DFT results

Formula & Symmetry & Case & Functional & Remark & Result \\
\hline
Au₃Pd₄ & Immm & (010) facet, film thickness 3.9 Å & HISS & - & DOS within ~0.2 eV of E_F 0.401 states/eV per atom \\
CuAgSrBaO₄ & Pmmm & - & DFT-LDA & - & DOS within ~0.4 eV of E_F 0.275 states/eV per atom; mixing energy relative to Sr₂AgCuO₄ and Ba₂AgCuO₄ in the P4/mmm structure 6.198 meV/atom \\
CuYAs₂ & I4/mmm & (100) facet, film thickness 3.9 Å & GGA-PBEsol & - & DOS within ~0.2 eV of E_F 0.360 states/eV per atom \\
iridium(III) sulfide (Ir₂S₃) & Pbcn & (010) facet, film thickness 9.0 Å & HSE & doubtful: it includes the strain energy of another functional's geometry & γ_surf 1.54 J/m^2 \\
calcium iridate (CaIrO₃) & P6₃22 & - & MS0 & - & DOS within ~0.4 eV of E_F 0.450 states/eV per atom \\
CeTeCl & - & slab cut parallel to the (001) plane, about 8 Å thick, with selenium in place of the outermost tellurium & r²SCAN & - & electron work function 5.26 eV \\
RbCsHCl & R3m & neutral H vacancy, 28-atom supercell & GGA-PBEsol & - & total magnetization of the cell 1.002 Bohr magnetons; maximum local spin moment 0.017 Bohr magnetons \\
IrLi₂Si₃ & P6₃/mmc & (10-10) facet, film thickness 8.6 Å & vdW-DF2 & - & electron work function 4.09 eV \\
Hf₂FeLiO₆ & R3 & - & TASK & doubtful & hole eff. mass (directional harmonic avg.) 2.807 m_0 \\
Ta2N & P-31m & Sb substituting for Ta, 1 in 18 & r²SCAN & - & unit-cell edge length a 5.329 Å; cell parameter along the c axis 4.935 Å; doped-site bond distance d_avg, averaged over the 3 nearest neighbours 2.431 Å; relative change in volume per atom 1.626 % \\
Pb₄STe₃ & C2/m & (100) facet, film thickness 7.3 Å & r²SCAN & - & conduction band minimum below the vacuum level 4.84 eV \\
RbVOBr4 & C2 & - & r2SCAN+D3(BJ) & - & unit-cell edge length a 12.30 Å; lattice constant b 4.533 Å; cell parameter along the c axis 7.450 Å \\
uranium nitride chloride (UNCl) & P4/nmm & C incorporated on the N sublattice, 1 in every 8 substituted & GGA-PBEsol & doubtful & DOS within ~0.4 eV of E_F 1.620 states/eV per atom; degree of spin polarisation around E_F 93.43 % \\
HgAg₂GeS₂Te₂ & Fmm2 & - & GGA-PBEsol & - & unit-cell edge length a 8.309 Å; lattice constant b 8.671 Å; cell parameter along the c axis 11.84 Å; mass density 6.292 g/cm³; nearest-neighbor distance averaged over all atoms 2.460 Å; minimum atomic pair distance r_min 2.276 Å \\
Mo₅WTa₄ & P4/mmm & - & r²SCAN & - & atomic volume 16.5 Å3/atom \\
Mg₅CaSe₆ & C2/m & (010) facet, film thickness 17.6 Å & HSE & - & nearest-neighbor distance averaged over all atoms 2.658 Å; vertical distance between the film's topmost and bottommost nuclei 16.07 Å; minimum atomic pair distance r_min 2.587 Å \\
ZrNaRb₂OF₅ & I4mm & - & SevenNet-l3i5+D3(BJ) (machine-learned potential) & - & atomic volume 17.0 Å3/atom \\
SnCo₂Ge & P2₁/c & - & r²SCAN & - & DOS within ~0.4 eV of E_F 0.762 states/eV per atom \\
Zn₂AuY₃ & P4/mmm & (110) facet, film thickness 5.0 Å & r²SCAN & - & nearest-neighbor distance averaged over all atoms 2.937 Å; vertical distance between the film's topmost and bottommost nuclei 3.050 Å; minimum atomic pair distance r_min 2.895 Å \\
NiGeO₃ & R-3 & (11-20) facet, film thickness 9.9 Å & HSE03 & - & net spin moment 0.40 μ_B/atom \\
Pd₆Ca₂Ge₃ & P-62m & (10-10) facet, film thickness 6.3 Å & WC & doubtful: it includes the strain energy of another functional's geometry & γ_surf 1.16 J/m^2 \\
HgIn4P4S & R3m & Sb substituting for S, 1 in 4 & BEEF-vdW & doubtful: the moment doesn't fit the electron count, so bands are partly filled on this k-mesh & total magnetization of the cell 0.756 Bohr magnetons; maximum local spin moment 0.146 Bohr magnetons \\
Al₃B₅N₅P₃ & Cm & two-dimensional crystal, 1-layer-thick film & mTASK & - & hole eff. mass (directional harmonic avg.) 0.281 m_0 \\
Hg2Zn5Se2Te5 & P1 & Al substituting for Hg (next to 4 Te), 1 in 4 & GGA-PBEsol & - & substitution energy E_sub 0.19 eV \\